Computed values

| Formula | Space group | System | Functional | Remark | Result |
|---|---|---|---|---|---|
| ferroelectric Pca2_1 Hf0.5Zr0.5O2(001) film sandwiched between Mo(110) electrodes under short-circuit conditions | - | 8 cation planes thick, ordered alloy, bcc Mo strained to fit the film, abrupt single-domain model, polarization counted from cubic fluorite, with 1/2 F added for each outermost cation at its top interface, polarized away from the top interface, at the interface that the polarization points toward | r²SCAN+rVV10 | not checked against measurements | areal density of contacts from the film's O to the electrode's Mo 11.4 per nm²; shortest length of contacts from the film's O to the electrode's Mo 2.13 Å; mean length of contacts from the film's O to the electrode's Mo 2.18 Å; areal density of contacts from the film's Hf to the electrode's Mo 13.9 per nm²; shortest length of contacts from the film's Hf to the electrode's Mo 2.79 Å; mean length of contacts from the film's Hf to the electrode's Mo 3.26 Å |
| gas-phase reaction SiMe(OH)3 → Si(OH)3 + Me | - | - | CCSD(T)//PBE0-D3(BJ) | - | bond dissociation enthalpy at 298 K 405.5 kJ/mol |
| non-crystalline SiO2 carrying 4.1 OH per nm² of surface | - | C atom (in C3H8ClOSi; bonded to 3 H and C) of the adsorbed product of the step O-Si(nPr)Cl2* + H2O → O-Si(nPr)Cl(OH)* + HCl (earlier: Si(nPr)Cl3 binds at O-H and loses Cl as HCl), coverage = 0.69/nm2 | HSE06 ΔSCF on r²SCAN+rVV10 geometries | not checked against measurements; one small patch, and a learned potential made the glass; the surface is metastable, as it has a lower form; the product may have lower forms | core-level C 1s binding-energy shift (relative to C bonded to 3 H and C in gaseous Si(nPr)Cl3) -0.67 eV |
| oxygen vacancy (V_O) in amorphous gallium zinc oxide with Ga:Zn = 1:2 | - | 156-atom cell, configuration 4 | r2SCAN meta-GGA | a learned potential made the glass; not checked against measurements | mean energy over all O sites, relative to the most stable form found (charge +2, each only locally relaxed) 1.80 eV; standard deviation of the energy over all O sites (charge +2, each only locally relaxed) 0.74 eV |
| asymmetric 61.9° grain boundary (1 -5 5)/(-7 -1 1) (Σ17) in fcc Cu | - | - | PBEsol + Landauer transport | the same calculation in r2SCAN missed its lab check | specific resistance 0.144 fΩ m²; mean electron reflection probability (incident from the (1 -5 5) grain) 15.5 %; mean electron reflection probability (incident from the (-7 -1 1) grain) 12.9 %; Landauer conductance per area 0.9825 ×10¹⁵ S/m² |
| gas-phase reaction BiH2(NHtBu) → BiH2 + NHtBu | - | - | PBE0-D3(BJ) | not checked against measurements | bond dissociation enthalpy at 298 K 183.3 kJ/mol; reaction entropy at 298 K and 1 bar 173 J/(mol K) |
| Ru_4/TiN(100) (clean surface) | - | non-reacted adsorption configuration | r²SCAN+rVV10 | this method missed its lab check | energy of the heaped or upright form less the flat-lying form 0.23 eV |
| δ′-Al3Li | - | - | r²SCAN + spin-orbit coupling | not checked against measurements | product ρλ of resistivity and mean free path (constant mean free path) 8.16 ×10⁻¹⁶ Ω m² |
| a-InGaZnO4 (low density, 4.75 g/cc) | - | In atom (neighbours O at 2.08, 2.15, 2.18, 2.27 and 2.34 Å; H at 1.88 Å; nearest metal Ga at 2.97 Å; 1.88 Å from the defect) at interstitial H (charge -1; as H on metal; nearest metals In at 1.9 Å, In at 2.1 Å, In at 2.8 Å, In at 2.8 Å and Zn at 2.9 Å) | r2SCAN meta-GGA | not checked against measurements; a learned potential made the glass; the structure isn't a minimum in HSE06; usually not the lowest form at this charge; without the cell's charged background, about 0.2 eV higher per unit of positive charge; with the core hole its sign may differ | initial-state In 1s binding-energy shift (relative to its element's mean in the defect-free film) 0.20 eV; initial-state In 1s binding-energy shift (relative to the same atom without the defect) -0.32 eV |
| adlayer of NbCp on Si-terminated NbSi2(10-12) | - | in-plane cell area 2.05 nm² | rev-vdW-DF2 | not checked against measurements; the surface itself rearranges | mean formation energy per adsorbate (2.0 per nm², against Nb(s), CH4(g) and H2(g)) 3.47 eV; mean formation energy per adsorbate (2.4 per nm², against Nb(s), CH4(g) and H2(g)) 3.57 eV; mean formation energy per adsorbate (2.9 per nm², against Nb(s), CH4(g) and H2(g)) 3.73 eV; mean formation energy per adsorbate (3.4 per nm², against Nb(s), CH4(g) and H2(g)) 3.92 eV; mean formation energy per adsorbate (4.9 per nm², against Nb(s), CH4(g) and H2(g)) 4.82 eV |
| gas-phase reaction HfCpCl3 + Si(O)(OSiH3)2 → Hf(OSiCl(OSiH3)2)CpCl2 | - | second reactant: a molecular model of a silanone, which is an Si=O; surface modeled: silica | ωB97X-D3(BJ) | - | Hf-Cl distance (reacting bond in the first reactant) 2.35 Å; Hf-Cl Mayer bond order (reacting bond in the first reactant) 1.10; Hirshfeld charge on the Hf in the first reactant 0.56 e |
| gas-phase reaction WO2(NEtMe)2 → WO2(NEtMe) + NEtMe | - | - | PBE0-D3(BJ) | not checked against measurements | bond dissociation enthalpy at 298 K 356.9 kJ/mol; reaction entropy at 298 K and 1 bar 202 J/(mol K) |
| gas-phase ion-pair formation e⁻ + AlCl2(NEt2) → AlCl2⁻ + NEt2⁺ (rearranged) + e⁻ | - | - | PBE0-D3(BJ)//ωB97X-D3(BJ) | not checked against measurements | thermochemical threshold energy at 0 K 6.68 eV |
| regular network O atom close to the interface of amorphous HfO2 on amorphous InGaZnO4 | - | 2.8 Å into the amorphous InGaZnO4 from interface 2, total charge +1, reaction: O-H → H on another O, sought towards the channel's middle | r²SCAN + transition-state theory with a kT/h prefactor | one path at one site in one model; not checked against measurements | log10 of the zero-point-corrected forward rate per second (at 125 °C) 7.8; log10 of the zero-point-corrected forward rate per second (at 400 °C) 10.1 |
| hexagonal silicon carbide (SiC) | No. 186 | substitutional As on the Si site at the C core of the basal 30° Shockley partial dislocation, 4H polytype, Burgers vector 1/3⟨1-100⟩, line along ⟨11-20⟩, glide plane (0001), core structure: glide set, with its core atoms paired along the line, one defect per 12.3 Å of line | r2SCAN meta-GGA | - | distance from As to its nearest atom (in the bulk, charge +1) 1.92 Å; Löwdin charge of As (in the bulk, charge +1) 1.20 e |
| sapphire (aluminum oxide) | - | interstitial oxygen (O_i), q = +1, S = 1/2, approximately C1 symmetry | r²SCAN on HSE06 geometries | - | net spin on all the Al atoms 0.00 electrons; net spin on all the O atoms 1.00 electrons |
| the gas-phase dissociative electron attachment e⁻ + WCl → W + Cl⁻ | - | - | PBE0-D3(BJ)//ωB97X-D3(BJ) | not checked against measurements; a ground state's spin is unsure | thermochemical threshold energy at 0 K 0.66 eV |
| non-crystalline HfO2 with 6.7 surface OH groups per square nanometer | - | reaction OH* + EtSH → SEt* + H2O (EtSH = ethanethiol), A = 1.19 nm² per cell | ωB97M-V//r²SCAN+rVV10 | not checked against measurements; one patch of a glass that a learned potential made | reaction energy (from the separated reactants to the adsorbed products) -0.86 eV; reaction energy (from the separated reactants to the separated products) 0.12 eV; reaction energy (from the separated reactants to the separated products, with the surface annealed) 0.01 eV; desorption energy of the gaseous product 0.98 eV |
| CH3C(CH2)NC(CH3)NC(CH2)CH3* dissociation to CH3C(CH2)NC(CH3)NC(CH2)CH2* + H* on Ni-terminated δ-Ni2Si(100) (cell axes ordered b < a < c) | - | - | optB88-vdW//rev-vdW-DF2 | the same calculation in rev-vdW-DF2 missed its lab check | activation barrier from the adsorbed reactant 0.90 eV |
| Mo (110), bare | - | bis(acetylacetonato)dioxomolybdenum adsorbed on a full inhibitor layer of (dimethylamino)trimethylsilane (bound by SiMe3(NMe2) → SiC5H14N* + ½ H2; 2.0 per nm²), A = 1.54 nm² per cell | optB88-vdW//r²SCAN+rVV10 | not checked against measurements; the inhibitors move aside, over an unknown barrier | molecular adsorption energy (negative if bound) -3.23 eV |
| diamond cubic Si | Fd-3m | C on Si's site next to Ga on Si's site, charge -1, C3v symmetry, local vibrational mode: the 2nd highest of 2 | HSE06 at r²SCAN's lattice | - | harmonic wavenumber (64-site cell, one k-point) 558 cm-1 |
| interstitial H in amorphous In-Ga-Zn oxide (In:Ga:Zn = 2:1:3) | - | mean over 3 sites with 3 Zn around the site | HSE06 hybrid DFT | a learned potential made the glass; not checked against measurements; in r2SCAN it would probably ionise first at some sites | lowest single-hop barrier (charge -1, H moves among the metals) 0.70 eV |
| the gas-phase ion-pair formation e⁻ + CF2=CFCH=CH2 → C2F3⁻ + C2H3⁺ + e⁻ | - | parent molecule: 1,1,2-trifluoro-1,3-butadiene | PBE0-D3(BJ)//ωB97X-D3(BJ) | not checked against measurements | thermochemical threshold energy at 0 K 11.84 eV |
| gaseous BCl2(NH3) | - | name: amminedichloroboron | ωB97M-V without VV10//ωB97X-D3(BJ) | - | dipole moment 5.95 D |
| monoclinic P21/c HfO2 with 3.12% cation-site Co doping and 1.56% of O sites vacant for charge compensation | - | zero external stress, random alloy modelled by one Hf31CoO63 SQS | r2SCAN meta-GGA | not checked against measurements | energy relative to the polar Pca21 phase -63.3 meV per formula unit |
| Pca2₁ ZrO2 with 6.25% Pr on cation sites, compensated by vacancies on 1.56% of O sites | - | zero external stress, random alloy modelled by one Zr30Pr2O63 SQS | r²SCAN+rVV10 | - | effective coordination number of Pr 6.5; mean bond length of Pr 2.365 Å; effective coordination number of Zr 6.6; mean bond length of Zr 2.144 Å; effective coordination number of O 3.3; mean bond length of O 2.149 Å |
| bare (0001)-oriented ruthenium surface | - | C atom (in C8H8O2Ru; bonded to H, 2 C and Ru; one of 4 alike) of reacted tricarbonyl(1,3-cyclohexadiene)ruthenium (split into C8H8O2Ru (on Ru) and CO (on Ru)), coverage = 0.99/nm2 | r²SCAN ΔSCF on r²SCAN+rVV10 geometries | not checked against measurements; other products may be lower | initial-state part of the C 1s shift (relative to C bonded to H, 2 C and Ru in gaseous Ru(chd)(CO)3, 1.43, 1.51 and 2.22 Å from its heavy neighbours, after adding the adsorbate-free surface's work function) 0.87 eV |
| C6H4NO2⁻ binding to [Ga(H2O)6]³⁺ in water to give [Ga(C6H4NO2)(H2O)4]²⁺ with release of 2 H2O | - | ligand, in any protonation state: picolinate | LC-ωPBE-D3(BJ)/SMD//B3LYP-D4 with no outer waters | the same calculation in ωB97M-V/SMD missed its lab check; the method's mean absolute error on like measurements is 8.8 log units | log10 of the binding constant at 25 °C 21.0 |
| non-crystalline TiO2 with 4.1 surface OH groups per square nanometer | - | reaction C4H9S* + H2O → BuSH + OH* at a full inhibitor layer of butanethiol (bound by BuSH + OH* → C4H9S* + H2O; 2.7 per nm²), 1.46 nm² supercell, gas pressure 10 Pa | transition-state theory on r²SCAN+rVV10 | this method missed its lab check on layers' densities and losses; one patch of a glass that a learned potential made; the loss may only thin the layer | log10 of the net rate per site in s⁻¹, ignoring competing reactions (150 °C) 4.3; log10 of the net rate per site in s⁻¹, ignoring competing reactions (250 °C) 3.8; log10 of the net rate per site in s⁻¹, ignoring competing reactions (350 °C) 3.4; log10 of the net rate per site in s⁻¹, ignoring competing reactions (450 °C) 3.1 |
| gas-phase reaction MoH2Cp2 → MoHCp2 + H | - | - | a collision-limit estimate on r²SCAN-D4//PBE0-D3(BJ) with Lindemann falloff | not checked against measurements | log10 of an upper bound on the rate constant in s⁻¹ (300 °C, in 100 Pa of N2) -8.1 |
| pseudomorphic Au on bare TaC(100) | - | 3 monolayers | r²SCAN+rVV10 | - | work function 5.04 eV; shortest distance from the first layer to substrate C 2.17 Å; Bader charge per atom of the first layer -0.13 e; magnitude of the top layer's Hirshfeld spin moment per atom 0.00 μB; top layer's d-band centre relative to the Fermi level -3.42 eV |
| Cl substituting for Al at the coincidence interface of Al3Sc(111) with N-terminated WC-type TaN(0001) | - | one solute atom per 0.87 nm², matched at 1:4 surface cells, rotated by 0°, TaN strained by -1.6% and -1.6% | r2SCAN meta-GGA | not checked against measurements; an idealized interface, with no sites tried inside the TaN; the fracture surfaces are metastable; the conductor would break within itself first | free-surface segregation energy from a substitutional site in bulk Al3Sc (negative if bound) (solute on the Al3Sc fracture surface) -3.38 eV |